First-principles data

r²SCAN predicts that InGeTe2 (Imma) has a density of states within about 0.4 eV of the Fermi energy of 0.347 states/eV per atom and a configurational energy (R-3m ordering taken as zero) of 0.906 meV per atom.